DFT results

Task: estimate the HSE06 result for Rb5TlCl2Br4 (space group Cm).
Answer: energy of mixing from Tl3ClBr2 and Rb3ClBr2 in the P-3m1 structure 0.944 meV/atom